Computed values

Crystal  Space group  System  Method  Result
Te2Se  R3m, No. 160  -2.4% (0001) biaxial strain  r2SCAN+D3(BJ)  unit-cell parameter a 3.966 Å; c-axis lattice parameter 19.76 Å; density ρ 6.186 g/cm^3; average distance from each atom to its closest neighbor 2.877 Å; distance from tellurium to the closest atom in its first coordination shell 2.823 Å; distance from Te to its farthest first-shell neighbor 2.984 Å
NiMo3Se8  R-3, No. 148  -  PBEsol  cell volume per atom 18.7 Å³/atom